Calculated properties

[DFT (PBE)] Mg7ZnO8 [P2/m]: shortest center-to-vertex distance in the Mg coordination polyhedron = 2.109 Å, longest Mg–X distance (X = first-shell neighbor) = 2.136 Å